Calculated properties

When In2Ga5N6Sb (space group R3m, No. 160) is calculated with PET-OMAD-S (machine-learned potential), the volume per atom is 15 Å3/atom.
We ran PET-OMat-S (machine-learned potential) on V2Os3 (space group I4/mmm) and found that its volume per atom is 14 Å3/atom.
We ran DFT (r2SCAN) on La3GeTe2 (space group P-3m1, No. 164) and found that its volume per atom is 33 Å3/atom.
When Hf2RuN3 (space group I4/mmm) is calculated with hybrid DFT (HSE06), the volume per atom is 11 Å3/atom.
We ran r2SCAN+rVV10 on RbLiZrF6 (space group P312) and found that its volume per atom is 17 Å3/atom.
When Hg4SSeTe2 (space group I-42m, No. 121) (-1.2% uniaxial strain along [110]) is calculated with hybrid DFT (HSE06), the volume per atom is 31 Å3/atom.
When Rb2SBr6 (space group Fm-3m) is calculated with DFT-PBEsol, the volume per atom is 31 Å3/atom.
We ran DFT (LDA) on InGa3Te2Se2 (space group R3m, No. 160) and found that its volume per atom is 27 Å3/atom.
When molybdenum silicide (MoSi) (space group Pm-3m, No. 221) is calculated with DFT (r2SCAN), the volume per atom is 14 Å3/atom.
When BaSr2CaSe2S2 (space group P2/m, No. 10) is calculated with PET-OMat-S (machine-learned potential), the volume per atom is 30 Å3/atom.
When Si3CSn2 (space group Imm2, No. 44) (+1.5% biaxial strain in the (100) plane) is calculated with hybrid DFT (HSE06), the volume per atom is 21 Å3/atom.
We ran SevenNet-l3i5 (machine-learned potential) on rubidium hexafluorotantalate (space group Fm-3m, No. 225) and found that its volume per atom is 27 Å3/atom.